* HfO2 in Pca21, C on O's site next to C on O's site, charge +1, spin 1/2, on the O site with 4 Hf at a mean 2.18 Å and the O site with 4 Hf at a mean 2.18 Å, about C1 symmetry, nucleus: Hf with 5 O at 2.03 to 2.22 Å and 2 C at 2.23 to 2.26 Å, 2.23 Å from the atom with the most spin: PBEsol on HSE06 geometries (remark: hardly checked against measurements for such a metal; the electron may be partly the host's own; the orbital term is left out, and may be large; the isotropic part lacks core polarization) ¹⁷⁷Hf Fermi contact hyperfine interaction -18.0 MHz, ¹⁷⁷Hf dipolar HFC A_dip (A∥ = A_iso + 2A_dip) 8.92 MHz